Calculated properties

Sn4As3 on α-Ga2O3(0001) was studied in r2SCAN with HSE06 band edges (remark: this method failed its lab check), where its Schottky barrier height for electrons equals 1.20 eV and its Schottky barrier height for holes equals 3.42 eV.